DFT results

- Li$_{2}$PtAl (space group F$\bar{4}$3m): r²SCAN density 7.21 g/cm³, decomposition energy ΔE$_{d}$ (compound minus competing phases) -18 meV/atom, cohesive energy 3.83 eV atom⁻¹, DOS(E$_{F}$) 0.33 per eV per atom
- Rb$_{2}$Np$_{3}$Te$_{6}$ (space group C2/m): r²SCAN heat of formation -1.42 eV atom⁻¹
- junction between Ge and Al$_{0.3125}$Ga$_{0.6875}$As$_{0.4375}$P$_{0.5625}$, strained to GaAs (110): HSE06+SOC (remark: this method failed a lab check: barrier for electrons) electron barrier from Ge into Al$_{0.3125}$Ga$_{0.6875}$As$_{0.4375}$P$_{0.5625}$ 0.270 eV
- monolayer BN stacked on monolayer Cu$_{2}$WS$_{4}$: HSE06 with r2SCAN's spin-orbit shift calculated E$_{g}$(Cu$_{2}$WS$_{4}$) 2.48 eV, calculated E$_{g}$(BN) 5.65 eV
- Ba$_{2}$CuO$_{2}$Se (space group P4/mmm): r²SCAN heat of formation -2.03 eV atom⁻¹
- P63/mmc C(0001) on I4/mmm Ba3In2O6(001): r2SCAN+rVV10 with HSE06 band edges (remark: this method failed a lab check: a barrier's change between two metals on one substrate) n-type Schottky barrier height 1.40 eV, p-type Schottky barrier height 0.720 eV
- single-layer SnS in contact with TiC(100): r2SCAN+rVV10 rigid work of separation 0.607 J/m^2, out-of-plane spacing between the 2D layer and the electrode 2.95 Å, WF of the contact 4.64 eV, vacuum-level shift ΔE$_{vac}$ upon sheet adsorption -0.126 eV
- rutile-type IrO$_{2}$(101)/tetragonal AlInAs$_{2}$(100) [zincblende (110)] interface: r2SCAN+rVV10 with HSE06 band edges (remark: this method failed a lab check: a barrier's change between two metals on one substrate) n-type Schottky barrier height 0.881 eV, p-type Schottky barrier height 0.517 eV
- rhombohedral NiS(10$\bar{1}$1)/tetragonal MgF$_{2}$(100) interface: r2SCAN+rVV10 with HSE06 band edges (remark: this method failed a lab check: a barrier's change between two metals on one substrate) n-type Schottky barrier height 3.19 eV, p-type Schottky barrier height 6.44 eV
- La$_{4}$SnSb$_{2}$ (space group I$\bar{4}$2d): r²SCAN heat of formation -1.20 eV atom⁻¹
- cubic ScAl$_{3}$(100)/cubic BN(100) interface, fit 2: r2SCAN+rVV10 with HSE06 band edges (remark: this method failed a lab check: a barrier's change between two metals on one substrate) n-type Schottky barrier height 2.21 eV, p-type Schottky barrier height 3.58 eV
- I-42d CaGeN2(101) on R-3c Fe2O3(10-11): r2SCAN+rVV10 interfacial work of separation 3.05 J/m^2, shortest distance across the interface 1.80 Å, interfacial dipole energy -2.71 eV